First-principles data

r2SCAN+U predicts that BiMnO(AsO4) (space group P-1) has an average Bi vibrational frequency ω_av of 108 cm^-1, an average Mn vibrational frequency ω_av of 187 cm^-1, an average As vibrational frequency ω_av of 325 cm^-1 and an average O vibrational frequency ω_av of 431 cm^-1. r2SCAN meta-GGA predicts that In2Ti2O7 (space group C2/m) has an average In vibrational frequency ω_av of 168 cm^-1, an average Ti vibrational frequency ω_av of 368 cm^-1 and an average O vibrational frequency ω_av of 421 cm^-1. r2SCAN meta-GGA gives HfTi2Ni3PdAs4 (space group Pm) an average Hf vibrational frequency ω_av of 122 cm^-1, an average Ti vibrational frequency ω_av of 219 cm^-1, an average Ni vibrational frequency ω_av of 182 cm^-1, an average Pd vibrational frequency ω_av of 135 cm^-1 and an average As vibrational frequency ω_av of 195 cm^-1. r2SCAN meta-GGA predicts that AgMnCrS4 (space group Imma) has an average Ag vibrational frequency ω_av of 96 cm^-1, an average Mn vibrational frequency ω_av of 215 cm^-1, an average Cr vibrational frequency ω_av of 229 cm^-1 and an average S vibrational frequency ω_av of 260 cm^-1. r2SCAN meta-GGA gives K3PdH5 (space group P4/mbm) an average K vibrational frequency ω_av of 104 cm^-1, an average Pd vibrational frequency ω_av of 107 cm^-1 and an average H vibrational frequency ω_av of 908 cm^-1. r2SCAN+rVV10 gives Hf2TiS6 (space group C2/m) an average Hf vibrational frequency ω_av of 111 cm^-1, an average Ti vibrational frequency ω_av of 187 cm^-1 and an average S vibrational frequency ω_av of 261 cm^-1. r2SCAN+U gives Sr3CoInO6 (space group R-3c) an average Sr vibrational frequency ω_av of 152 cm^-1, an average Co vibrational frequency ω_av of 329 cm^-1, an average In vibrational frequency ω_av of 177 cm^-1 and an average O vibrational frequency ω_av of 402 cm^-1. r2SCAN meta-GGA predicts that Sr3N2 (space group R-3) has an average Sr vibrational frequency ω_av of 129 cm^-1 and an average N vibrational frequency ω_av of 302 cm^-1. r2SCAN+rVV10 predicts that Pt2IrO6 (space group C2/m) has an average Pt vibrational frequency ω_av of 205 cm^-1, an average Ir vibrational frequency ω_av of 195 cm^-1 and an average O vibrational frequency ω_av of 523 cm^-1. r2SCAN meta-GGA gives BaSn2O3 (space group Cmcm) an average Ba vibrational frequency ω_av of 85 cm^-1, an average Sn vibrational frequency ω_av of 143 cm^-1 and an average O vibrational frequency ω_av of 354 cm^-1. r2SCAN+U predicts that cobalt carbonate (space group R-3c) has an average Co vibrational frequency ω_av of 203 cm^-1, an average C vibrational frequency ω_av of 1018 cm^-1 and an average O vibrational frequency ω_av of 545 cm^-1. r2SCAN meta-GGA predicts that pyrite-type GeN2 (space group Pa-3) has an average Ge vibrational frequency ω_av of 272 cm^-1 and an average N vibrational frequency ω_av of 672 cm^-1. r2SCAN meta-GGA gives Sr4BiO7 (space group P21) an average Sr vibrational frequency ω_av of 137 cm^-1, an average Bi vibrational frequency ω_av of 161 cm^-1 and an average O vibrational frequency ω_av of 333 cm^-1. r2SCAN meta-GGA gives lanthanum vanadate (space group P4/nbm) an average La vibrational frequency ω_av of 129 cm^-1, an average V vibrational frequency ω_av of 401 cm^-1 and an average O vibrational frequency ω_av of 416 cm^-1. r2SCAN+rVV10 predicts that Bi4Te3Se3 (space group Cm) has an average Bi vibrational frequency ω_av of 72 cm^-1, an average Te vibrational frequency ω_av of 96 cm^-1 and an average Se vibrational frequency ω_av of 113 cm^-1. r2SCAN meta-GGA predicts that Bi4Ir2O11 (space group P-1) has an average Bi vibrational frequency ω_av of 102 cm^-1, an average Ir vibrational frequency ω_av of 196 cm^-1 and an average O vibrational frequency ω_av of 407 cm^-1.